Crystal	System	Functional	Remark	Core-level Ga 2p binding-energy shift (relative to its element's mean in the defect-free film, mean over 25 sites where that is Ga) [eV]	Core-level Ga 2p binding-energy shift (relative to its element's mean in the defect-free film, lowest of 25 sites where that is Ga) [eV]	Core-level Ga 2p binding-energy shift (relative to its element's mean in the defect-free film, highest of 25 sites where that is Ga) [eV]	Core-level In 3d binding-energy shift (relative to its element's mean in the defect-free film, mean over 36 sites where that is In) [eV]	Core-level In 3d binding-energy shift (relative to its element's mean in the defect-free film, lowest of 36 sites where that is In) [eV]	Core-level In 3d binding-energy shift (relative to its element's mean in the defect-free film, highest of 36 sites where that is In) [eV]
InGaZnO₄ in the amorphous phase	metal with a share of the trapped electrons at an O vacancy holding one H (charge -1; with two electrons trapped on metals)	HSE06 ΔSCF on r²SCAN geometries	not checked against measurements; a learned potential made the glass; without the cell's charged background, about 0.2 eV higher per unit of positive charge; some sites may ionize in a larger cell; some sites aren't minima in HSE06; some sites include a lasting rearrangement of the glass; most sites are probably less stable than at charge +1	-0.59	-1.24	-0.04	-0.46	-1.22	0.42